DFT results

formula	symmetry	system	method	remark	result
SiO2 on 4H-SiC(0001) and (000-1)	-	Si dangling bond (backed by three O) (charge +1; 4.3 Å into the amorphous SiO2 from the interface at the Si face (0001) of 4H-SiC; nearest its centre are Si at 0.0 Å, O at 1.6 Å and O at 1.6 Å) in a stack	PBEsol on HSE06 geometries	atoms' shifts narrowly missed their lab check; one small model of the interface	initial-state O 1s binding-energy shift caused by the defect (one atom 3.1 Å from the defect's centre) 0.59 eV; initial-state Si 2p binding-energy shift caused by the defect (one atom 3.1 Å from the defect's centre, the lower in value of 2 sorts there) 1.00 eV; initial-state Si 2p binding-energy shift caused by the defect (one atom 3.1 Å from the defect's centre, the higher in value of 2 sorts there) 1.57 eV; initial-state O 1s binding-energy shift caused by the defect (one atom 3.2 Å from the defect's centre) 1.37 eV; initial-state O 1s binding-energy shift caused by the defect (one atom 3.3 Å from the defect's centre) 1.26 eV; initial-state O 1s binding-energy shift caused by the defect (one atom 3.6 Å from the defect's centre, the lower in value of 2 sorts there) 0.65 eV
cyclo-CH2CH2CHCHCH adsorbed on Co(0001)	-	-	rev-vdW-DF2	this method missed its lab check	formation energy (against CH4(g) and H2(g)) 4.12 eV
the aqueous half-reaction [Sn(OH)4(H2O)2] + 2 H⁺ + 2 e⁻ ⇌ [Sn(OH)2(H2O)] + 3 H2O	-	-	PBE0-D3(BJ)/SMD//B3LYP-D4 with no outer waters	the same calculation in ωB97M-V/SMD missed its lab check; the method's mean absolute error on like measurements is 0.38 V	standard reduction potential vs SHE 0.38 V
gaseous Ir(iPr-amd)⁺	-	doublet, cation of: (N,N'-diisopropylacetamidinato)iridium	ωB97X-D3(BJ)	-	Hirshfeld charge on the Ir atom 0.40 e; Hirshfeld charge on the N,N'-diisopropylacetamidinato ligand 0.60 e; Hirshfeld spin population on the Ir atom 0.73; Hirshfeld spin population on the N,N'-diisopropylacetamidinato ligand 0.27
Cu at the Ru/TiN coincidence phase boundary, (0001) plane of Ru against the Ti-terminated (111) plane of TiN	-	substituting on the most open Ru site, one solute atom per 1.01 nm², matched at 16:13 surface cells, rotated by 13.9°, TiN strained by 0.3% and 0.3%	r2SCAN	not checked against measurements; an idealized interface, with no sites tried inside the TiN	segregation energy from a substitutional site in bulk Ru (negative if bound) -0.45 eV
Ruddlesden-Popper phase Ba2ZrO4	-	stress-free	PBEsol	not checked against measurements	energy relative to 1 perovskite BaZrO3 + 1 rock-salt BaO -171.5 meV per formula unit
molybdenum monocarbide	P-6m2	neutral missing C atom (V_C)	optB86b-vdW on r2SCAN geometries	not checked against measurements	formation energy (against diamond) 2.12 eV
gaseous IrI2	-	name: iridium diiodide	binary-encounter-Bethe (BEB) theory on Hartree-Fock orbitals with an ωB97M-V threshold	not checked against measurements; Hartree-Fock's electronic state may differ from DFT's	total electron-impact ionization cross section at 10 eV 0.162 Å²; total electron-impact ionization cross section at 12 eV 1.35 Å²; total electron-impact ionization cross section at 15 eV 4.09 Å²; total electron-impact ionization cross section at 20 eV 7.90 Å²; total electron-impact ionization cross section at 30 eV 12.2 Å²; total electron-impact ionization cross section at 50 eV 14.9 Å²
aluminium arsenide	F-43m	intrinsic stacking fault on (111), under 3% tensile strain along the plane's normal, counting the work against that constant stress	LDA on r2SCAN geometries	-	step in an electron's potential energy across the fault (going towards the cation face) 0.033 eV
wurtzite Al0.67Sc0.33N(0001) thin-film capacitor with its top and bottom Pt(111) electrodes shorted together	-	8 cation planes thick, ordered alloy with zigzag chains of the rarer cation, fcc Pt strained to fit the film, abrupt single-domain model, with 1/3 N removed for each outermost cation at its top interface, at the bottom electrode	spin-polarized r2SCAN+rVV10 on geometries relaxed without spin	the same calculation in r2SCAN+rVV10 missed its lab check; includes any change in the interface's bonding	change in the electron barrier on polarization switching (pointing away from the electrode minus toward it) -0.58 eV
amorphous In-Ga oxide (In:Ga = 1:1)	-	O atom (bonded to 1 In and 2 Ga; 3.12 Å from the defect) at an O vacancy (charge 0; the missing O was bonded to 2 In and 1 Ga; nearest metals Ga at 1.5 Å, In at 1.7 Å, In at 2.7 Å, Ga at 3.1 Å and Ga at 3.2 Å)	r2SCAN	such values missed their lab check; a learned potential made the glass	quadrupole coupling C_Q of ¹⁷O 4.70 MHz; field-gradient asymmetry η 0.31
H-transfer step from adsorbed CH3CH2CH2C to the Ru(10-15) surface, CH3CH2CH2C* → CH3CH2CHC* + H*	-	-	rev-vdW-DF2	not checked against measurements	reaction energy (each species adsorbed separately) -0.35 eV
O diffusion along the Σ3 (110) twist grain boundary in bcc Mo	-	-	PBEsol	the same calculation in r2SCAN missed its lab check	segregation energy from its most stable site in bulk Mo (negative if bound) -1.48 eV
Si0.5Ge0.5(100)(2×1) with one Cl per dimer atom	-	etch step (*Ge)(*Si)SiCl2 + HCl(g) → (*Ge)SiCl3 + *SiH (HCl breaking the Si-Si back bond; once the site has reacted with 1 Cl2), 1.22 nm² cell	transition-state theory on r2SCAN+rVV10	this method missed its lab check on barriers; includes the strain of a crowded layer; one random arrangement of the alloy	log10 of the rate of crossing the barrier in s⁻¹ (from the gas at 1 Torr, per free site, 25 °C) -21.8; log10 of the rate of crossing the barrier in s⁻¹ (from the gas at 1 Torr, per free site, 250 °C) -11.4; log10 of the rate of crossing the barrier in s⁻¹ (from the gas at 1 Torr, per free site, 600 °C) -5.7; log10 of the rate constant of crossing the barrier in s⁻¹ (from the adsorbed state, 25 °C) -15.4; log10 of the rate constant of crossing the barrier in s⁻¹ (from the adsorbed state, 250 °C) -4.1
interstitial H near the interface of Al2O3 on As-terminated In0.5Ga0.5As(001)	-	0.3 Å into the amorphous Al2O3 from interface 2, the lower As-terminated (001) face of In0.5Ga0.5As against Al2O3, bonded to 1 O at charge +1, bonded to 2 Al at charge -1	HISS	one site in one model; shallow levels aren't counted; includes a wider rearrangement of the stack; its depth differs with its charge	stable charge with the Fermi level at the VBM of In0.5Ga0.5As 1 e; stable charge with the Fermi level at the CBM of In0.5Ga0.5As -1 e
the reaction RuF5* → RuF4* + F* on Ru/Si-terminated CsCl-type RuSi(110)	-	-	harmonic transition-state theory on RPBE//rev-vdW-DF2	-	log10 of the forward rate constant in s⁻¹ (200 °C) -0.1; log10 of the forward rate constant in s⁻¹ (300 °C) 1.8; log10 of the forward rate constant in s⁻¹ (400 °C) 3.1; log10 of the backward rate constant in s⁻¹ (300 °C, per site at unit coverages) 1.1; log10 of the reaction probability per collision from the gas (300 °C) 0.0
gaseous Mo(NtBu)H	-	name: (tert-butylimido)hydridomolybdenum	ωB97X-D3(BJ)	-	zero-point energy 3.592 eV
the gas-phase reaction CH2C(NH2)NH2 → CH2CNH + NH3	-	-	rev-vdW-DF2//PBE0-D3(BJ)	not checked against measurements	reaction enthalpy at 298 K 90.7 kJ/mol
gas-phase reaction GaCl2(hmds) → GaCl2 + hmds	-	hmds: bis(trimethylsilyl)amido	a collision-limit estimate on ωB97M(2)//PBE0-D3(BJ)	not checked against measurements	log10 of an upper bound on the high-pressure rate constant in s⁻¹ (200 °C) -22.8; log10 of an upper bound on the high-pressure rate constant in s⁻¹ (300 °C) -15.2; log10 of an upper bound on the high-pressure rate constant in s⁻¹ (400 °C) -9.9
titanium(III) nitride	Fm-3m	free-standing 1.91 nm thick (100) film, 9 atomic layers, 300 K, current along [011]	RPBE on rescaled r2SCAN geometries	not checked against measurements	ballistic conductance per width 29.2 G₀/nm; ballistic conductance per cross-sectional area 1.17 ×10¹⁵ S/m²; ratio to the bulk's ballistic conductance per area 0.955; ratio to the bulk's conductivity (at the same constant relaxation time) 0.926
gaseous AlMe(CH2Ph)	-	name: (benzyl)(methyl)aluminium	ωB97M-V//ωB97X-D3(BJ)	not checked against measurements	adiabatic electron affinity 1.25 eV
bare W(110)	-	surface W atom (bonded to 10 W, and to F of the adsorbate; level with the adsorbate-free surface's top heavy atom; one of 4 alike) beside reacted XeF2 (split into Xe (on W) and 2 × F (on W)), coverage 0.88 per nm²	r2SCAN ΔSCF on r2SCAN+rVV10 geometries	its lab check passed, but had no case like this; other products may be lower	core-level W 4f7/2 binding energy (from the Fermi level, calibrated to one measured line) 31.40 eV; core-level W 4f7/2 binding-energy shift (relative to the substrate's own line) 0.01 eV; initial-state part of the W 4f7/2 shift (relative to the substrate's own line) 0.24 eV; final-state (screening) part of the W 4f7/2 shift (relative to the substrate's own line) -0.23 eV
non-crystalline Si3N4 with 4.3 surface NH2 and 4.3 surface NH per square nanometer	-	bis(ethylcyclopentadienyl)ruthenium adsorbed on a full inhibitor layer of benzoic acid (bound by PhCOOH + NH2* → C7H5O2* + NH3; 4.3 per nm²), less one molecule per cell,, 1.16 nm² cell	r2SCAN+rVV10	not checked against measurements; one patch of a glass that a learned potential made; the slab has a lower form	molecular adsorption energy (negative if bound) -0.84 eV
reaction SiCl3Br(g) + e⁻ → SiCl3⁺(g) + Br(g) + 2e⁻	-	-	ωB97M-V//ωB97X-D3(BJ)	not checked against measurements	thermochemical threshold energy at 0 K 11.66 eV
a free-standing (0001) film of 2 cation layers cut from wurtzite (P63mc) ZnO	-	bare, faces named by its polarization as cut	r2SCAN+rVV10	not checked against measurements; the film left that phase as it relaxed, and what it became depends on the search	mean cation Bader charge in cation layer 1 (counted from the polarization's positive face) 1.27 e; mean cation Bader charge in cation layer 2 (counted from the polarization's positive face) 1.27 e
Al-for-Zr substitution in amorphous Ni50Zr50	-	mean over sites	r2SCAN	this method missed its lab check; a learned potential made the glass; some hops differ from the host atom's; only 2 sites gave a value; sites were chosen for an easy hop of the host's atom	activation energy of the vacancy hop relative to Zr's own (barrier difference less binding) 0.31 eV
germanium-alloyed rutile TiO2 containing 1 Ge in place of Ti per 8 formula units	-	(110) film clamped to the lattice of IrO2, space group Cm, the ideal rutile cell's axes a ≤ b, single domain at 0 K and fixed strain	r2SCAN+rVV10 with PBEsol's Born charges and ε∞	this method missed its lab check; for one orientation of the dopants; the cell is polar, so this may be a frozen ferroelectric's response; undoped rutile TiO2 comes out much too soft	mean static permittivity 146; static permittivity normal to the film 125; static permittivity along a 130; static permittivity along b 130; static permittivity along c 178
gaseous V(NEtMe)4⁻	-	triplet, anion of: tetrakis(ethylmethylamido)vanadium	B2GP-PLYP-D3(BJ)//ωB97X-D3(BJ)	the singlet is spin-contaminated, so the true gap is probably about twice this	electronic energy of the singlet relative to the triplet 0.45 eV
pristine m-HfO2(-111)	-	ordered monolayer of the sulfonic acid C18H38O3S (R-SO3H → RSO3* + H*, R = octadecyl, H* on a surface anion)	r2SCAN+rVV10 on rev-vdW-DF2 geometries	not checked against measurements; a small difference, which magnifies errors	reaction energy per added molecule (on going from 2.29 to 4.58 per nm², negative if favourable) -3.2 eV
gaseous Co(PF3)3⁺	-	triplet, cation of: tris(trifluorophosphine)cobalt	ωB97X-D3(BJ)	-	Co-P distance (center to ligand) 2.264 Å; smallest P-Co-P angle 101 degrees; largest P-Co-P angle 102 degrees
H-saturated Si(110) (one H bonded to each top Si atom) after 1.6 H per nm² has been adsorbed	-	reaction H(g) → H(surface), 1.25 nm² cell	HSE06//r2SCAN+rVV10	r2SCAN+rVV10 missed its lab check on metals; a rebuilt layer, which a real surface needn't reach	mean reaction energy (from zero up to this coverage) -2.05 eV
2L MoSe2 (R-type, AbA BcB → AbA CaC sliding)	-	at +2% biaxial strain, sites lettered from the bottom, anions in capitals	HSE06-D3(BJ) on r2SCAN+rVV10 geometries	not checked against measurements	change in the electrostatic potential step (vacuum above minus below) 106.3 mV; switchable 2D polarization (half the magnitude of the change in the vertical dipole per area) 0.471 pC/m